Computed values

formula; symmetry; functional; mean atomic volume [A^3/atom]
Ag1 P1 Se1; Pnma; r2SCAN; 22.8
Fe1 O6 V2; C2/c; r²SCAN+U; 13.6